First-principles data

PET-OMat-S (machine-learned potential) run on WZn12 [Im-3] (remark: without LO-TO splitting) finished: highest zone-center phonon = 194 cm⁻¹